Calculated properties

* Ga3 S4 Te4 Tl1 (P1): hybrid DFT (HSE06) average distance from Ga to its 2 nearest neighbors 2.638 Å
* Ga3 Si1 Y4 (Cm): DFT (r2SCAN) average distance from Ga to its 2 nearest neighbors 2.571 Å, average distance from Si to its 2 nearest neighbors 2.549 Å
* Ga1 Si3 Y4 (Cm): DFT (r2SCAN) average distance from Ga to its 2 nearest neighbors 2.538 Å, average distance from Si to its 2 nearest neighbors 2.514 Å